[r2SCAN meta-GGA] Hf4C2BiTe (space group #187): average QTAIM charge of Hf = 1.69 e, average QTAIM charge of C = -2.30 e, average QTAIM charge of Bi = -1.00 e, average QTAIM charge of Te = -1.17 e
[r2SCAN meta-GGA] ZnPdSc2 (space group #123): average QTAIM charge of Sc = 1.53 e, average QTAIM charge of Pd = -1.83 e, average QTAIM charge of Zn = -1.23 e